Computed values

Within r²SCAN, L21 Fe$_2$TiSn is found to have an average on-site force constant of Fe of 137 N/m, an average on-site force constant of Ti of 133 N/m and an average on-site force constant of Sn of 189 N/m.